Computed values

| Formula | Space group | Case | Theory | Remark | Result |
|---|---|---|---|---|---|
| bare Cu(111) | - | reaction Hf(NEtMe)4 → C12H31HfN4* + H* (by C-H scission; Hf(NEtMe)4 = tetrakis(ethylmethylamido)hafnium) at a full inhibitor layer of pyridine (bound by pyridine → C5H4N* + ½ H2; 4.7 per nm²), 1.48 nm² cell | r2SCAN+rVV10 | the inhibitors move aside, over an unknown barrier | qB(reacting Cu, TS) from Bader charge analysis 0.20 e; qB(reacting C, TS) from Bader charge analysis -0.19 e; qB(reacting H, TS) from Bader charge analysis -0.15 e |
| amorphous In-Ga-Zn-O (In:Ga:Zn = 3:1:1) | - | O atom (bonded to 3 In; 3.59 Å from the defect) at an O vacancy (charge 0; the missing O was bonded to 1 In and 2 Ga; nearest metals Ga at 1.6 Å, In at 1.7 Å, Ga at 2.4 Å, Zn at 2.6 Å and In at 3.4 Å) | HSE06 on r2SCAN geometries | such values missed their lab check; a learned potential made the glass | C_Q(¹⁷O) 3.43 MHz |
| neutral Ca atom interacting with a neutral Kr atom in vacuum | - | lowest state found, impact parameter b = 0, vs. Ecm | scalar-relativistic Hartree-Fock | not checked against measurements | apsis of the collision at 1000 eV 0.547 Å; apsis of the collision at 3000 eV 0.3762 Å |
| amorphous In-Ga-Zn-O (In:Ga:Zn = 1:3:6) | - | Zn atom (neighbours O at 1.94, 1.96 and 2.10 Å; nearest metal In at 2.94 Å; 4.8 Å from the defect) with the most spin in its sphere at an O vacancy holding one H (charge 0; as H on metal; the missing O was bonded to 1 In and 2 Zn; nearest metals Zn at 1.8 Å, In at 2.2 Å, Zn at 2.5 Å, Zn at 2.8 Å and Zn at 3.0 Å) | r²SCAN | not checked against measurements; a learned potential made the glass; it may ionize in a larger cell; the isotropic part lacks core polarization; this form is never the stable one in HSE06 | ⁶⁷Zn isotropic hyperfine parameter A_iso 324 MHz; ⁶⁷Zn hyperfine coupling Axx (smallest-magnitude principal value) 314 MHz; zinc-67 principal hyperfine parameter A of intermediate magnitude 316 MHz; principal value of A(⁶⁷Zn) with the largest magnitude 341 MHz |
| amorphous SiO2 with 4.1 OH per nm² | - | reaction O-H* + Ru(C6H6)(chd) → O-Ru(C6H6)(chd·H)* (Ru(C6H6)(chd) = (benzene)(1,3-cyclohexadiene)ruthenium) at a full inhibitor layer of (dimethylamino)trimethylsilane (bound by SiMe3(NMe2) + H* → SiC3H9* + C2H7N; 2.8 per nm²), 1.45 nm² cell, gas at 10 Pa | transition-state theory on optB88-vdW//r2SCAN+rVV10 | not checked against measurements; a spectator ligand has slipped on or left its metal; one patch of a glass that a learned potential made; the slab has a lower form; with estimated vibrations | Arrhenius activation energy referenced to the adsorbed state at 250 °C 3.36 eV; common logarithm of the forward reaction rate coefficient (per second, from the adsorbed state) at 250 °C -19.9; base-10 logarithm of the reverse rate coefficient in s⁻¹ at 250 °C 10.1; log10 of the gross forward rate per site in s⁻¹ at 250 °C, not corrected for the reverse reaction -26.5 |
| β-Ga2O3 | C2/m | Ti migration by the interstitial mechanism, path: the lowest for long-range travel along one line, charge +4 | HSE | a rival form or path lies close; not checked against measurements | ΔVm (> 0 if the migration barrier rises under compression) 2.7 Å3; dE_m/dε for in-plane biaxial strain, (001) plane (ε > 0 in tension) -228 meV/%; strain sensitivity of the diffusion (migration) barrier, ∂Em/∂ε, uniaxial stress along [100], tension positive 56 meV/% |
| gaseous GaBr2(py) | - | name: dibromo(pyridine)gallium | ωB97M-V//ωB97X-D3(BJ) | not checked against measurements | adiabatic electron affinity for forming the anion as weakly bound fragments 2.55 eV |
| (2,4-dimethylpentadienyl)(ethylcyclopentadienyl)ruthenium adsorbed on hydroxylated anatase TiO2(001), with 4.7 terminal OH per nm² | - | adsorbed as the whole molecule, 0.78 per square nanometre | HSE06-D3//r2SCAN+rVV10 | not checked against measurements; the real surface's reconstruction is left out | electronic adsorption energy ΔE_ads, exothermic negative -1.28 eV |
| low-density amorphous InGaZnO4 (5.24 g/cm³) | - | O atom (bonded to 2 In and 1 Ga; 2.80 Å from the defect) at an O vacancy holding one H (charge -1; as H on metal; the missing O was bonded to 1 In, 1 Ga and 1 Zn; nearest metals Zn at 1.6 Å, Ga at 2.1 Å, In at 2.7 Å, In at 3.6 Å and In at 3.7 Å) | r²SCAN | not checked against measurements; a learned potential made the glass; metals trap two of the electrons, and in HSE06 such forms are almost never as stable as charge +1; includes a lasting rearrangement of the glass; without the cell's charged background, about 0.2 eV higher per unit of positive charge; with the core hole its sign may differ | initial-state contribution to the O 1s binding energy shift from the average over O atoms in the defect-free film 0.39 eV; initial-state oxygen 1s core-electron binding energy minus that of the same atom without the defect 0.04 eV |
| amorphous In-Ga-Zn-O (In:Ga:Zn = 2:1:3) | - | O atom (neighbours Ga at 1.78 Å (which has 3 O), Zn at 2.08 Å (4 O), In at 2.15 Å (5 O); 3.0 Å from the defect) at an O vacancy (charge +1; the missing O was bonded to 2 In, 1 Ga and 1 Zn; nearest metals In at 2.4 Å, In at 2.4 Å, Zn at 2.5 Å, Ga at 2.7 Å and Ga at 3.2 Å) | HSE06 on r2SCAN geometries | not checked against measurements; a learned potential made the glass; it may ionize in a larger cell; this form is never the stable one in HSE06 | isotropic component of the ¹⁷O hyperfine tensor -39.7 MHz; ¹⁷O hyperfine tensor eigenvalue closest to zero -27.6 MHz; principal ¹⁷O hyperfine coupling constant of intermediate magnitude -27.9 MHz; largest-magnitude principal value of the ¹⁷O hyperfine tensor -63.7 MHz |
| amorphous In-Ga-Zn-O (In:Ga:Zn = 5:1:3) | - | O atom (bonded to 4 In at 2.14 to 2.45 Å), no defects, quench #4 | r²SCAN | such values missed their lab check; a learned potential made the glass; the sign means little, as η is near 1 | C_Q(¹⁷O) 2.44 MHz; EFG asymmetry parameter η 0.98 |
| the reaction Al(C2H5)3Cl* + CoCl* → Al(C2H5)2Cl* + Co(C2H5)Cl* on Al/Co-terminated CoAl(110) | - | - | r2SCAN+rVV10//rev-vdW-DF2 | the same calculation in rev-vdW-DF2 missed its lab check; the energy of spin polarization is rev-vdW-DF2's; the program warned about an electronic state; may be too high, as its change with spin is borrowed; the path may rise further; the barrier may be far too high, as the path may not begin at the reactant's lowest pose; only an estimate, as no saddle converged; the slab's lower magnetic state isn't used; further bonds break past the saddle | transition-state energy relative to the separately adsorbed reactants 1.58 eV |
| free-standing (101) slab of tetragonal (P42/nmc) Hf0.5Zr0.5O2 with 5 cation layers | - | indexed on a 3.6 × 3.6 × 5.2 Å cell, Hf and Zr in alternate planes, in-plane lattice relaxed, with areas as cut, bare | r2SCAN+rVV10 | not checked against measurements | effective co-ordination number of cation layer 1, counting inwards from the face whose vacuum level is higher 6.6; effective co-ordination number of cation layer 2, counting inwards from the face whose vacuum level is higher 7.1; effective co-ordination number of cation layer 3, counting inwards from the face whose vacuum level is higher 6.9; effective co-ordination number of cation layer 4, counting inwards from the face whose vacuum level is higher 7.2; effective co-ordination number of cation layer 5, counting inwards from the face whose vacuum level is higher 6.6 |
| c-boron monophosphide | - | aluminum incorporated on the boron sublattice (AlB), neutral charge state, defect density 1×10²⁰ cm⁻³ | r2SCAN + T-matrix and Boltzmann transport | this method missed its lab check | decrease in the lattice contribution to the thermal conductivity at 300 K 52 %; 300 K thermal resistivity rise due to defects 2.3 m K/kW |
| AlAgLi2 | #216 | geometry optimized at the r²SCAN level | r2SCAN+SOC | - | Sharvin conductance per unit area through the (001) plane 0.848 ×10¹⁵ S/m²; Sharvin conductance per unit area through the (110) plane 0.826 ×10¹⁵ S/m²; Sharvin conductance per unit area through the (111) plane 0.854 ×10¹⁵ S/m² |
| amorphous In-Ga-Zn-O (In:Ga:Zn = 1:1:4) | - | Ga atom (bonded to 4 O; to 5 O without the defect; 2.28 Å from the defect) at an O vacancy (charge +2; the missing O was bonded to 1 In, 1 Ga and 2 Zn; nearest metals Zn at 1.7 Å, Zn at 2.1 Å, Ga at 2.3 Å, In at 2.7 Å and Zn at 3.1 Å) | LAK on r2SCAN geometries | such values missed their lab check; a learned potential made the glass; the sign means little, as η is near 1 | ⁷¹Ga quadrupolar coupling constant C_Q -20.8 MHz |
| near-interfacial V_O in an amorphous Al2O3/InGaZnO4 bilayer, both layers amorphous | - | 0.2 Å into the amorphous InGaZnO4 from interface 1, total charge +2, reaction: H in the O vacancy + H on a nearby anion → the vacancy + H2 | r2SCAN + harmonic transition-state theory | one path at one site in one model; only H's modes are counted; no tunnelling; not checked against measurements | KIE (kH/kD) of the forward reaction at 125 °C 3.5; KIE (kH/kD) of the forward reaction at 400 °C 2.3; factor by which the reverse reaction is faster with hydrogen than with deuterium at 125 °C 2.1; factor by which the reverse reaction is faster with hydrogen than with deuterium at 400 °C 2.0 |
| one Ga atom on free-standing monolayer GaSe with one Se vacancy in the upper face | - | at the transition state for passing through | r2SCAN+rVV10 | - | sheet distortion energy (E_dist) 3.09 eV |
| bare W(100) | - | one impact of a neutral 25 eV He atom, incident along the normal, on a line that passes 0.70 Å from W at the top and 1.57 Å from W 1.5 Å below the top, slab at 0 K, depths below the host's highest atom, negative above it | r2SCAN molecular dynamics | one trajectory, not a mean | slab kinetic energy at 82.6 fs 0.62 eV |
| layered hexagonal AlN co-doped with 25 cat% Zn and 25 cat% Zr, held flat | - | zero external stress, random alloy modelled by one Al24Zn12Zr12N48 SQS | DFT-LDA | not checked against measurements | total energy relative to the wurtzite structure 94.1 meV per formula unit |
| elementary step CH2C(O)O* + O* → CHC(O)O* + OH* on Ir(211) | - | - | optB88-vdW//rev-vdW-DF2 | the same calculation in rev-vdW-DF2 missed its lab check | transition-state energy relative to the separately adsorbed reactants 1.81 eV |
| reaction Si(OH)3-SiH3 + HCl (Si-Si cleavage, aqueous, Si cluster model) | - | 3 extra explicit H2O, [preassociated etchant] = 1 M, direct route, no adduct | PBE0-D3(BJ)/SMD//B3LYP-D4 | this method missed its lab check; the change with temperature is unreliable | log10 of the reaction rate per bond in 1/s from the Eyring equation at 80 °C with the preassociated etchant complex at 1 M -6.5 |
| Rh | Fm-3m | Ni on Rh's site at the intrinsic stacking fault on (111) | RPBE on r2SCAN geometries | not checked against measurements; this method finds another magnetic state | segregation energy at the site closest to the fault plane (negative = bound) -0.068 eV |
| Al(CH3)Br2(ads) → AlBr2(ads) + CH3(ads) on Mo(111) | - | - | harmonic transition-state theory on optB88-vdW//rev-vdW-DF2 | the same calculation in rev-vdW-DF2 missed its lab check on barriers | log10 kf(200 °C) in s⁻¹ 6.6; log10 kf(300 °C) in s⁻¹ 7.6; log10 kf(400 °C) in s⁻¹ 8.3; log10 of the reverse rate constant in s⁻¹ at 300 °C, per site at unit coverages 8.1; log₁₀ of the surface reaction probability per collision from the gas phase at 300 °C 0.0 |